Calculated properties

## interstitial H in amorphous SnO2, 156-atom sample no. 4, Fermi level at the conduction band minimum, against ½H2
HSE06 (relaxed in HSE06) results
remark: a learned potential made the glass; the activation energy is too high, to judge by measurements on In-Ga-Zn oxides
lowest formation energy plus long-range migration barrier (charge +1): -0.71 eV

## H interstitial in amorphous InGaZnO4 (cooling rate 270 K/ps), 168-atom sample no. 4, Fermi level at the conduction band minimum, against ½H2
DFT (r2SCAN) results
remark: a learned potential made the glass; the activation energy is too high, to judge by measurements
lowest formation energy plus long-range migration barrier (charge +1): 0.00 eV

## interstitial H in amorphous In-Zn oxide (In:Zn = 1:2), 156-atom sample no. 7, Fermi level at the conduction band minimum, against ½H2
HISS results
remark: a learned potential made the glass; the activation energy is too high, to judge by measurements; corrected for the glass's own relaxation
lowest formation energy plus long-range migration barrier (charge +1): 0.05 eV

## interstitial H in amorphous In-Ga-Zn-O with an In:Ga:Zn atomic ratio of 4:1:1, 174-atom sample no. 7, Fermi level at the conduction band minimum, against ½H2
hybrid DFT (HSE06) results
remark: a learned potential made the glass; the activation energy is too high, to judge by measurements; corrected for the glass's own relaxation
lowest formation energy plus long-range migration barrier (charge +1): -0.34 eV